DFT results

LiIn2AlSb2Te2 (P-421m)
functional: r2SCAN+rVV10
bulk modulus B0: 37 GPa

Ca₃Au₂Ga₉ (Immm)
functional: DFT (r2SCAN)
bulk modulus B0: 68 GPa

Sr₄PdSe₃ (P-6m2)
functional: r2SCAN+rVV10
bulk modulus B0: 44 GPa

YTh2N2 (P-3m1)
functional: DFT (r2SCAN)
bulk modulus B0: 96 GPa